DFT results

With HSE06, we obtain for Rb2Al2Se3S (Pm) an energy of mixing from RbAlS2 and RbAlSe2 in the Ama2 structure of -0.915 meV/atom.